formula	space group	system	functional	remark	surface energy [J/m²]	expt.
PdSn4	Ccce	(001) surface, 9.8 Å film	GGA-PBE	-	0.63	-
Au2Sc	No. 139	(001) facet, film 8.8 angstroms in thickness	PET-OMAD-S (machine-learned potential)	-	1.56	-
1T-PdTe2	-	(10-10) facet, film 10.6 angstroms in thickness	SevenNet-0 (machine-learned potential)	-	0.15	-
CoGeNiSi	No. 26	(110) facet, film 8.4 angstroms in thickness	PET-OMat-S (machine-learned potential)	-	1.40	-
rock-salt ClNa	No. 225	(110) facet, film 10.0 angstroms in thickness	GGA-PBE	-	0.32	ClNa (Fm-3m): surface energy 0.3 J/m² (experimental)
Co2NiSi6	No. 139	(100) facet, film 7.6 angstroms in thickness	GGA-PBEsol	doubtful: it includes the strain energy of another functional's geometry	1.90	-
AgAu3Pd2	No. 12	(100) facet, film 6.9 angstroms in thickness	EAM (force field)	-	1.10	-
ordered RbCl0.5I0.5	No. 123	(110) facet, film 14.6 angstroms in thickness	GGA-PBEsol	-	0.14	-
wurtzite GaAs	P63mc	(10-10) surface, 13.8 Å film	GGA-PBE	doubtful: it includes the strain energy of another functional's geometry	0.47	GaAs (F-43m): surface energy 0.73 J/m² (single crystal, (110) face, indentation bend fracture)
ordered W0.5Mo0.5Si2	No. 141	(001) facet, film 7.8 angstroms in thickness	GGA-PBEsol	-	2.65	-
CuSbS2	Pnma	(100) surface, 6.0 Å film	GGA-PBEsol	-	0.46	-
AgBeGaS3	No. 2	(100) facet, film 14.6 angstroms in thickness	DFT-LDA	-	1.01	-